r2SCAN predicts that the (111) facet of cubic VFe (space group Fd$\bar{3}$m) has a work function of 3.81 eV. r2SCAN+rVV10 gives the (110) facet of tetragonal Sr$_{2}$Sb (space group I4/mmm) a work function of 2.00 eV. r2SCAN gives the (311) surface of Fe3Al (space group Fm-3m) a work function of 3.96 eV. r2SCAN gives the (001) facet of orthorhombic Li$_{4}$Sn$_{3}$ (space group Immm) a work function of 2.88 eV. r2SCAN gives the (132) surface of MnFe5Al6 (space group Cmmm) a work function of 4.70 eV. r2SCAN gives the (111) facet of tetragonal VMo$_{5}$B$_{4}$ (space group P4/m) a work function of 4.73 eV. r2SCAN predicts that the (130) facet of orthorhombic LaCoNi$_{4}$ (space group Cmmm) has a work function of 3.65 eV. r2SCAN gives the (112) facet of tetragonal U$_{2}$RuC$_{2}$ (space group I4/mmm) a work function of 2.69 eV. r2SCAN predicts that the (010) surface of La3HgO2 (space group Immm) has a work function of 2.46 eV. r2SCAN gives the (001) facet of tetragonal Zr$_{4}$Al$_{5}$ (space group I4/mmm) a work function of 3.76 eV. r2SCAN gives the (023) surface of AlTi2O5 (space group Cmcm) a work function of 3.60 eV. r2SCAN+rVV10 predicts that the (221) facet of orthorhombic Hf$_{4}$N (space group Cmce) has a work function of 4.01 eV. r2SCAN predicts that the (310) facet of tetragonal Ti$_{4}$NbC$_{4}$ (space group I4/m) has a work function of 4.03 eV. r2SCAN predicts that the (110) surface of Rh3CdB (space group Pm-3m) has a work function of 4.56 eV. r2SCAN predicts that the (10$\bar{1}$2) facet of trigonal MnCoGa (space group P$\bar{3}$m1) has a work function of 4.29 eV. r2SCAN predicts that the (116) facet of tetragonal Zr$_{2}$Cu has a work function of 3.36 eV. r2SCAN predicts that the (10$\bar{1}$0) facet of hexagonal MnCu$_{4}$In (space group P6$_{3}$mc) has a work function of 4.42 eV. r2SCAN gives the (111) facet of cubic cobalt digermanide (space group Fm$\bar{3}$m) (spin-paired calculation) a work function of 4.89 eV. r2SCAN+rVV10 predicts that the (001) facet of tetragonal Ta$_{2}$Sn (space group I4/mmm) has a work function of 4.73 eV. r2SCAN+rVV10 predicts that the (301) facet of tetragonal Cs$_{4}$O (space group I4$_{1}$/amd) has a work function of 1.63 eV. r2SCAN gives the (100) facet of tetragonal LaOsGe$_{3}$ (space group I4mm) a work function of 4.14 eV. r2SCAN gives the (210) facet of orthorhombic NdRhCu (space group Pnma) a work function of 3.52 eV. r2SCAN+rVV10 gives the (105) facet of tetragonal SrCdBi$_{2}$ (space group I4/mmm) a work function of 3.67 eV. r2SCAN+rVV10 predicts that the (631) facet of tetragonal Ta$_{4}$Nb$_{4}$Ru (space group I4/mmm) has a work function of 3.92 eV.